| crystal | functional | remark | result |
|---|---|---|---|
| I4/mmm Ca4Bi2O(001) on Fm-3m Xe(100) | r2SCAN+rVV10 | - | work of separation 0.137 J/m²; shortest distance across 3.48 Å; interface dipole 0.329 eV |
| Bi2TeO6(010)/SrWO4(001) stack | r2SCAN+rVV10 | - | work of separation 1.35 J/m²; shortest distance across 2.44 Å; interface dipole 0.992 eV |
| KLaS2(0001)/KNdS2(0001) stack, lattice match 3 | r2SCAN+rVV10 | - | work of separation 1.28 J/m²; shortest distance across 3.21 Å; interface dipole -0.0353 eV |
| MgSc2S4(100)/SrTiO3(100) stack | r2SCAN+rVV10 | - | work of separation 1.17 J/m²; shortest distance across 2.14 Å; interface dipole 1.97 eV |
| P63/mmc AuSn(10-10) on P63/mmc Mg(0001) | r2SCAN+rVV10 | - | work of separation 1.34 J/m²; shortest distance across 2.68 Å; contact potential 0.415 eV |
| Au(100)/ThOS(001) stack | r2SCAN+rVV10 | this method failed a lab check: work of separation | work of separation 0.986 J/m² |
| PbTe(111)/KNdTe2(0001) stack | r2SCAN+rVV10 | - | work of separation 0.839 J/m²; shortest distance across 3.39 Å; interface dipole 2.68 eV |
| InN(0001)B/ZnAl2S4(111) stack, lattice match 2 | r2SCAN+rVV10 | - | work of separation 2.17 J/m²; shortest distance across 1.96 Å; interface dipole -0.345 eV |
| CoSi2(111)/TlBr(110) stack | r2SCAN+rVV10 | this method failed a lab check: work of separation | work of separation 0.514 J/m² |
| Th2N2Te(103)/BaZrO3(110) stack | r2SCAN+rVV10 | - | work of separation 1.69 J/m²; shortest distance across 2.15 Å; interface dipole 0.287 eV |
| TiN(100)/cubic CuI(100) stack | r2SCAN+rVV10 | this method failed a lab check: work of separation | work of separation 0.781 J/m² |
| CrO2(100)/TiO2(100) (P4_2/mnm) stack | r2SCAN+rVV10 | this method failed a lab check: work of separation | work of separation 2.55 J/m² |
| ZnO(10-10)/4H SiC(11-20) stack | r2SCAN+rVV10 | - | work of separation 2.80 J/m²; shortest distance across 1.70 Å; interface dipole -1.37 eV |
| LuIr2(111)/hexagonal CdSe(0001)B stack, lattice match 2 | r2SCAN+rVV10 | this method failed a lab check: work of separation | work of separation 2.27 J/m² |
| TiN(100)/PbI2(0001) [4H polytype] stack | r2SCAN+rVV10 | this method failed a lab check: work of separation | work of separation 0.367 J/m² |
| MgGeP2(110)/SnO2(110) stack | r2SCAN+rVV10 | - | work of separation 1.58 J/m²; shortest distance across 1.67 Å; interface dipole -1.07 eV |